First-principles data

When Mn on In's site in bixbyite In2O3 (Ia-3) (charge +1, spin 3/2, on the In site with 6 O at a mean 2.18 Å, about S6 symmetry, nucleus: O with 1 Mn at 1.96 Å and 3 In at 2.21 to 2.28 Å, 1.96 Å from the atom with the most spin, mean of 6 alike) is calculated with r2SCAN on HSE06 geometries (remark: in a test radical the isotropic part was over 25% off the all-electron value), the isotropic ¹⁷O hyperfine coupling a is -1.21 MHz and the axial ¹⁷O hyperfine coupling b (A∥ = a + 2b) is 2.79 MHz.